{"compound": "ordered SnS0.5Se0.5Te", "space_group": "P3m1", "system": "biaxially strained by -1% in the (0001) plane", "method": "optB86b-vdW", "N(E) within ~0.2 eV of EF [states/eV per atom]": 0.363}